{"formula": "4H-silicon carbide", "case": "P substitutional on C paired with a Ti substitutional on Si, 4H polytype, charge +1, C3v symmetry, atom: the defect's P, with 3 Si and 1 Ti as neighbours", "xc": "r2SCAN meta-GGA", "largest eigenvalue of the on-site force-constant matrix (all other atoms held fixed) [eV/Å²]": 23.5, "intermediate principal value of the onsite force-constant tensor Φ_ii (all other atoms clamped) [eV/Å²]": 23.3, "smallest eigenvalue of the on-site force-constant matrix with all other atoms held fixed [eV/Å²]": 21.1}